First-principles data

Au5Cu4Ga2 (C2/m); PET-OMat-S (machine-learned potential) (remark: without LO-TO splitting); highest-frequency Γ mode without LO–TO splitting: 174 cm-1
CoFe5Pd4 (Pmmm); DFT (PBEsol); net spin moment: 1.71 μ_B/atom
Al5PtRh4 (P4/mmm), neutral rhodium vacancy defect (Vac_Rh) (site 1 of 2), 40-atom supercell, referenced to the pure elements; optPBE-vdW (remark: doubtful: it includes the strain energy of another functional's geometry); formation enthalpy: 1.92 eV
Al2Ga3P5 (Imm2), (100) facet, 7.7 Å slab; DFT-LDA; electron affinity (EA): 4.45 eV
CrPt (P4/mmm), (101) facet, 8.7 Å slab; DFT (PBEsol) (remark: not the ground state; doubtful); D(E) averaged from about 0.2 eV below to about 0.2 eV above E_F: 1.123 states/eV per atom
Ba2SiO2S2 (P21/m), (010) surface, 6.1 Å film; r2SCAN+D4; electron affinity (EA): 1.56 eV
STe4Zn5 (Imm2), (100) facet, 6.3 Å slab; DFT (PBEsol); calculated bandgap: 1.60 eV
O4TiV (P2_1/m), (001) facet, 17.9 Å slab; PBEsol+DMFT; largest persistent d-electron local moment in the paramagnet: 0.960 μ_B; instantaneous d-shell moment (maximum over sites): 1.580 μ_B